{"compound": "GeP₄SnZn₂", "space_group": "I-4", "method": "r2SCAN", "ε(0)": 13}
{"compound": "β-bismuth triborate", "method": "r2SCAN", "ε(0)": 15, "experiment": "BiB3O6 (α, C2): static permittivity = 13.8 (single crystal, 298 K, eps33 component, constant stress, impedance method)"}